Simulation summary

With SCAN, we obtain for L21 NbFe2Ga an average volume per atom of 12.7 Å3/atom.

Calculations on ordered Sn0.5Si0.5O2 (I-4, No. 82) (at a pressure of 5 GPa) with rigid-ion Morse (force field) (remark: doubtful: it relaxed to a cell whose proportions differ from the given one's by over 8%) yield an average volume per atom of 13.6 Å3/atom.